Simulation summary

[r2SCAN+rVV10] BaO₄Zn₃ (space group #40): calculated density = 5.78 g cm⁻³, cohesive energy = 4.25 eV atom⁻¹